Within vdW-DF2, ordered Hf0.5Ti0.5Zn in P4/mmm (remark: doubtful: it includes the strain energy of another functional's geometry) is found to have a ΔE_mix vs. P4/mmm TiZn and P4/mmm HfZn of 19.05 meV/atom.